{"formula": "substitutional Hf on the Mo site in amorphous MoN", "case": "site average", "xc": "RPBE on r2SCAN geometries", "remark": "not checked against measurements; a learned potential made the glass", "substitution energy (against bulk Hf and bulk Mo) [eV]": -1.76}